DFT results

hexagonal ordered W₀.₇₅Mo₀.₂₅S₂ (P6̄m2, No. 187) by GFN1-xTB (tight binding) (remark: doubtful: it relaxed to a cell whose proportions differ from the given one's by over 8%) => bulk modulus 61 GPa
monoclinic Cl8 Sn1 Zr1 (P2, No. 3) by PET-OMAD-S+D3(BJ) (machine-learned potential) => formation energy -1.47 eV per atom
tetragonal ordered Sn₀.₂₅Si₀.₂₅Ge₀.₅ (P4̄m2, No. 115) by DFT-LDA => volume 24.1 Å³ per atom
monoclinic ordered NaTa₀.₅Nb₀.₅O₃ (C2, No. 5) by r2SCAN meta-GGA => calculated smallest direct gap 4.440 eV
Pb2CGe (R3m), +5.4% shear strain between [0001] and [1-100] by PET-OMAD-S (machine-learned potential) => energy relative to the unstrained cell 4.462 meV/atom, shear stress 0.971 GPa
B2 NiAl, -0.8% (110) biaxial strain by DFT (PBE) => density of states within about 0.2 eV of the Fermi level 0.411 states/eV per atom, mean Fermi velocity 7.356 10⁵ m/s, energy relative to the unstrained cell 1.410 meV/atom, mean in-plane stress, positive in tension -2.608 GPa
Hf2Zr3Ti3Si8 (Pmm2), at 3 GPa by r2SCAN meta-GGA => calculated band gap 0.00 eV
monoclinic C2 Cs1 Lu1 O6 (C2/c, No. 15), -2% [100] uniaxial strain by r2SCAN meta-GGA => lattice constant a 8.824 Å, lattice constant b 9.899 Å, lattice constant c 7.445 Å, density 4.709 g/cm³, mean distance to the nearest neighbour 1.548 Å, shortest distance from O to its first shell of neighbours 1.286 Å
orthorhombic Pb3 Sn5 (C222, No. 21) by r2SCAN meta-GGA => lattice constant a 3.236 Å, lattice constant b 8.420 Å, lattice constant c 17.22 Å, density 8.604 g/cm³, mean distance to the nearest neighbour 3.086 Å
trigonal Al3 N1 Sb2 (P3m1, No. 156), under biaxial strain of -3.6% in the (0001) plane, other dimensions fixed by DFT (PBE) => mean distance to the nearest neighbour 2.273 Å, shortest distance from N to its first shell of neighbours 1.859 Å, longest distance from N to its first shell of neighbours 1.859 Å
PbSiGe2 (P3m1), -0.75% biaxial strain in the (0001) plane by DFT (PBE) (remark: doubtful) => mean Fermi velocity 4.704 10⁵ m/s
TaZr3Si2Ge2 (Pm) by PET-MAD-S 1.6 (machine-learned potential) (remark: without LO-TO splitting) => highest zone-center phonon frequency 351 cm⁻¹
Fe3Mn6GeSi2 (P-3m1) by DFT (PBEsol) => lattice constant a 3.934 Å, lattice constant c 9.645 Å, density 8.040 g/cm³, mean distance to the nearest neighbour 2.387 Å, shortest distance from Mn to its first shell of neighbours 2.375 Å, longest distance from Mn to its first shell of neighbours 2.828 Å
trigonal Lu1 O3 Y1 (P3m1, No. 156) by MS2 (remark: doubtful) => mean electron effective mass 0.81 electron masses
monoclinic ordered Ta₀.₅Nb₀.₅P (Pc, No. 7), -0.75% (001) biaxial strain by DFT-LDA => energy relative to the unstrained cell 2.505 meV/atom, mean in-plane stress, positive in tension -3.272 GPa
ScInSe2Te, sheet by DFT (PBEsol) => mean distance to the nearest neighbour 2.745 Å, height between the outermost atoms 6.531 Å, lattice constant a 3.952 Å, mean distance from the In site to its 6 nearest neighbours 2.799 Å
monoclinic C4 Nb1 Ta2 Ti1 (C2/m, No. 12), +2% [100] uniaxial strain by PET-MAD-S 1.6 (machine-learned potential) => volume 11.0 Å³ per atom
rhombohedral Au7 Rb4 Sn2 (R3̄m, No. 166), +1.5% (112̄0) biaxial strain by DFT (PBE) => density of states within about 0.4 eV of the Fermi level 0.263 states/eV per atom, energy relative to the unstrained cell 2.062 meV/atom, mean in-plane stress, positive in tension 0.661 GPa
monoclinic Ga1 Lu1 O3 (C2/m, No. 12) by HSE06@PBE => calculated band gap 4.91 eV
trigonal Bi1 Ge1 Mg1 N1 (P3m1, No. 156) by MACE-MPA-0 (machine-learned potential) (remark: without LO-TO splitting) => highest zone-center phonon frequency 611 cm⁻¹
monoclinic O3 S3 Sc4 (P2/m, No. 10), at 4 GPa by r2SCAN meta-GGA => volume 15.1 Å³ per atom
orthorhombic ordered YSc₂.₅Ga₀.₅N₄ (C222, No. 21) by SCAN => formation energy -1.82 eV per atom
Ge1 Sb2 Te4, ultrathin sheet by MS2 (remark: doubtful) => ionization potential 5.07 eV
orthorhombic Al1 B5 N6 (Amm2, No. 38) by DFT-LDA (remark: doubtful) => hole mass (harmonic mean over directions) 1.129 m_e